First-principles data

At the B2GP-PLYP-D3(BJ)//ωB97X-D3(BJ) level, the gas-phase dissociative electron attachment e⁻ + SbH2(NHMe) → SbH(NHMe)⁻ + H (remark: not checked against measurements) shows a minimum energy thermochemically required for the reaction at 0 K of 1.58 eV. At the PBE0-D3(BJ)//ωB97X-D3(BJ) level, the dissociative (e,2e) ionization of gas-phase MgH(OH) to OH⁺ and neutral MgH (remark: not checked against measurements) shows a minimum energy thermochemically required for the reaction at 0 K of 17.44 eV. According to r²SCAN-D4//ωB97X-D3(BJ), dissociative electron ionisation of an isolated TiF₄(OH₂) molecule into TiF₄⁺, neutral H₂O and 2 outgoing electrons (remark: not checked against measurements) has a minimum energy thermochemically required for the reaction at 0 K of 14.81 eV. According to PBE0-D3(BJ)//ωB97X-D3(BJ), the gas-phase ion-pair formation e⁻ + ZnEt(nBu) → Zn(nBu)⁺ + C2H5⁻ + e⁻ (remark: not checked against measurements) has a minimum energy thermochemically required for the reaction at 0 K of 9.83 eV. According to PBE0-D3(BJ)//ωB97X-D3(BJ), Br-atom loss on electron ionization of gaseous SnFBr (products: SnF⁺ + Br + 2 e⁻) (remark: not checked against measurements) has a minimum energy thermochemically required for the reaction at 0 K of 10.78 eV. At the PBE0-D3(BJ)//ωB97X-D3(BJ) level, the electron-attachment-induced cleavage of vapor-phase ClF₅ into neutral ClF₄ and the atomic fluorine anion (remark: not checked against measurements) shows a minimum energy thermochemically required for the reaction at 0 K of -1.60 eV. At the PBE0-D3(BJ)//ωB97X-D3(BJ) level, the gas-phase ion-pair formation e⁻ + BH2(NEtMe) → BH(NEtMe)⁺ + H⁻ + e⁻ (remark: not checked against measurements) shows a minimum energy thermochemically required for the reaction at 0 K of 10.06 eV. At the PBE0-D3(BJ)//ωB97X-D3(BJ) level, the gas-phase dissociative ionization e⁻ + Cu(acac)(PH3) → Cu(PH3)⁺ + acac + 2 e⁻ (acac: acetylacetonato) (remark: not checked against measurements) shows a minimum energy thermochemically required for the reaction at 0 K of 10.05 eV. At the r²SCAN-D4//ωB97X-D3(BJ) level, the electron-attachment-induced cleavage of vapor-phase TaCl₄I into neutral TaCl₃I and the atomic chlorine anion (remark: not checked against measurements) shows a minimum energy thermochemically required for the reaction at 0 K of 0.15 eV. According to ωB97M-V//ωB97X-D3(BJ), the electron-induced gas-phase heterolytic cleavage of TaCl₄(NSi₂H₆) to TaCl₄⁻ and NSi₂H₆⁺ with rearrangement of the cation (remark: not checked against measurements; a ground state's spin is unsure) has a minimum energy thermochemically required for the reaction at 0 K of 7.64 eV. According to r²SCAN-D4//ωB97X-D3(BJ), electron-impact ion-pair formation from gas-phase CF₃CH=CHF giving CHFCHCF₂⁺ and F⁻ (parent molecule: (E)-1,3,3,3-tetrafluoropropene) (remark: not checked against measurements) has a minimum energy thermochemically required for the reaction at 0 K of 9.06 eV. According to PBE0-D3(BJ)//ωB97X-D3(BJ), the gas-phase dissociative ionization e⁻ + SiH(NH2) → Si(NH2)⁺ + H + 2 e⁻ (remark: not checked against measurements) has a minimum energy thermochemically required for the reaction at 0 K of 10.00 eV. According to ωB97M-V//ωB97X-D3(BJ), the gas-phase dissociative electron attachment e⁻ + LaCl2(OMe) → LaCl(OMe) + Cl⁻ (remark: not checked against measurements) has a minimum energy thermochemically required for the reaction at 0 K of 1.82 eV. At the B2GP-PLYP-D3(BJ)//ωB97X-D3(BJ) level, the gas-phase dissociative ionization e⁻ + ZrF4(NHMe2) → ZrF4 + HNMe2⁺ + 2 e⁻ (remark: not checked against measurements) shows a minimum energy thermochemically required for the reaction at 0 K of 9.38 eV. According to B2GP-PLYP-D3(BJ)//ωB97X-D3(BJ), the RhF⁻ + NH₂ channel of dissociative attachment to RhF(NH₂) in the gas phase (remark: not checked against measurements; a ground state's spin is unsure) has a minimum energy thermochemically required for the reaction at 0 K of 1.50 eV. At the CCSD(T)//ωB97X-D3(BJ) level, the ionizing collision of an electron with a free CF₂Br molecule producing CFBr + F⁺ + 2e (remark: not checked against measurements) shows a minimum energy thermochemically required for the reaction at 0 K of 21.26 eV. According to CCSD(T)//ωB97X-D3(BJ), the gas-phase dissociative electron attachment e⁻ + MoCpF → MoCp⁻ + F (remark: not checked against measurements; some of this molecule's thresholds have a large triples correction) has a minimum energy thermochemically required for the reaction at 0 K of 5.46 eV. At the r²SCAN-D4//ωB97X-D3(BJ) level, the gas-phase dissociative electron attachment e⁻ + BCl(OEt) → B(OEt) + Cl⁻ (remark: not checked against measurements) shows a minimum energy thermochemically required for the reaction at 0 K of -0.03 eV. According to PBE0-D3(BJ)//ωB97X-D3(BJ), F-atom loss on electron ionization of gaseous ReO₂F₂ (products: ReO₂F⁺ + F + 2 e⁻) (remark: not checked against measurements) has a minimum energy thermochemically required for the reaction at 0 K of 14.36 eV. At the ωB97M-V//ωB97X-D3(BJ) level, the gas-phase dissociative electron attachment e⁻ + Al(CH2tBu)Cl2 → AlCl2⁻ + CH2tBu (remark: not checked against measurements) shows a minimum energy thermochemically required for the reaction at 0 K of 1.12 eV. According to r²SCAN-D4//ωB97X-D3(BJ), dissociative electron attachment to gas-phase Ni(O₂CH) giving Ni⁻ + O₂CH (remark: not checked against measurements) has a minimum energy thermochemically required for the reaction at 0 K of 2.84 eV. At the B2GP-PLYP-D3(BJ)//ωB97X-D3(BJ) level, the gas-phase dissociative electron attachment e⁻ + IrMe(CO)2 → IrMe(CO)⁻ + CO (remark: not checked against measurements) shows a minimum energy thermochemically required for the reaction at 0 K of -0.08 eV. At the CCSD(T)//ωB97X-D3(BJ) level, Br-atom loss on electron ionization of gaseous CFBr₂I (products: CFBrI⁺ + Br + 2 e⁻) shows a minimum energy thermochemically required for the reaction at 0 K of 10.28 eV. According to ωB97M-V//ωB97X-D3(BJ), the electron-attachment-induced cleavage of vapor-phase WF₂Cl₃ into neutral WF₂Cl₂ and the atomic chlorine anion (remark: not checked against measurements) has a minimum energy thermochemically required for the reaction at 0 K of -0.31 eV. According to r²SCAN-D4//ωB97X-D3(BJ), the gas-phase ion-pair formation e⁻ + BMe2(O2CH) → BMe(O2CH)⁺ + CH3⁻ + e⁻ (remark: not checked against measurements) has a minimum energy thermochemically required for the reaction at 0 K of 10.56 eV. According to B2GP-PLYP-D3(BJ)//ωB97X-D3(BJ), the gas-phase ion-pair formation e⁻ + CH2(SiMe3)2 → (CH3)3SiCH2Si(CH2)(CH3)2⁺ (rearranged) + H⁻ + e⁻ (parent molecule: bis(trimethylsilyl)methane) (remark: not checked against measurements) has a minimum energy thermochemically required for the reaction at 0 K of 9.52 eV. According to r²SCAN-D4//ωB97X-D3(BJ), the electron-attachment-induced cleavage of vapor-phase SnOCl₂ into neutral SnOCl and the atomic chlorine anion (remark: not checked against measurements) has a minimum energy thermochemically required for the reaction at 0 K of -0.73 eV. According to PBE0-D3(BJ)//ωB97X-D3(BJ), the gas-phase dissociative ionization e⁻ + GeF4(SMe2) → GeF4⁺ + Me2S + 2 e⁻ (remark: not checked against measurements) has a minimum energy thermochemically required for the reaction at 0 K of 15.04 eV. According to r²SCAN-D4//ωB97X-D3(BJ), the gas-phase reaction e + AgCl → Ag⁺ + Cl + 2e (remark: not checked against measurements) has a minimum energy thermochemically required for the reaction at 0 K of 10.98 eV. At the B2GP-PLYP-D3(BJ)//ωB97X-D3(BJ) level, dissociative electron ionisation of an isolated (CH₂SiH₃)₂ molecule into SiH₃CH₂CH₂⁺, neutral SiH₃ and 2 outgoing electrons (parent molecule: 1,4-disilabutane) (remark: not checked against measurements) shows a minimum energy thermochemically required for the reaction at 0 K of 10.43 eV. According to B2GP-PLYP-D3(BJ)//ωB97X-D3(BJ), the gas-phase dissociative ionization e⁻ + SiEt(OMe)2 → Si(OMe)2⁺ + C2H5 + 2 e⁻ (remark: not checked against measurements) has a minimum energy thermochemically required for the reaction at 0 K of 9.93 eV. According to r²SCAN-D4//ωB97X-D3(BJ), the ionizing collision of an electron with a free WH₂F₂ molecule producing WH₂F + F⁺ + 2e (remark: not checked against measurements; a ground state's spin is unsure) has a minimum energy thermochemically required for the reaction at 0 K of 23.41 eV.